KBiSn2O6 (R3), on the lattice of KBiTi2O6; r²SCAN; lowest photon energy hν with α ≥ 10 μm⁻¹: 4.196 eV; R(589 nm): 13.80 %; real refractive index (589 nm): 2.182; absorption index k at 589 nm: 0.000; real refractive index (193 nm): 2.157; absorption index k at 193 nm: 0.958